ZrOsSi (P-62m) was studied in SevenNet-l3i5 (machine-learned potential), where its volume equals 16.2 Å³/atom.